First-principles data

initially bare monoclinic HfO2(-111), after replacing 6.9 O per nm² by 2 Br each (1.31 nm² cell) was studied in r2SCAN+rVV10 (remark: a rebuilt layer, which a real surface needn't reach; from a provisional projection), where its bond-averaged ICOHP for intact back bonds from surface Hf with 2 added Br to neighboring O, after modification equals -4.72 eV.